First-principles data

We ran r2SCAN+U on Co$_3$MnO$_6$ in R3 and found that its formation energy per atom is -1.36 eV per atom. When NaPbF$_3$ in R3c (compare: mixture) is calculated with LDA against the same mixture, the LDA energy relative to the mixture of competing phases is 26 meV atom⁻¹. We ran PBE on LiFe$_6$Ge$_4$ in R$\bar{3}$m and found that its largest atomic magnetic moment is 1.98 Bohr magnetons, its magnetic polarization J is 0.00 T, its absolute DOS spin polarization at E$_F$ is 0.0 % and its energy of the lowest non-ferromagnetic order relative to the ferromagnetic state is -35 meV per magnetic atom. When NaMn$_2$PN$_4$ in I$\bar{4}$2m is calculated with r2SCAN, the largest atomic magnetic moment is 3.07 Bohr magnetons and the magnetic polarization J is 0.00 T. We ran PBE on Pd$_3$Tl$_2$Se$_2$ in R$\bar{3}$m and found that its net spin moment is 0.00 Bohr magnetons per atom. We ran r2SCAN+U on Zr$_8$Mo$_4$O$_{15}$(O$_2$)(PO$_4$)$_8$ in P1 and found that its formation energy per atom is -2.84 eV per atom. We ran r2SCAN on Ba$_2$SiTe$_4$ in P2$_1$/m and found that its mean atomic volume is 38.2 Å^3/atom. We ran r2SCANh on Ba$_4$As$_2$O in Aem2 and found that its formation energy per atom is -1.80 eV per atom.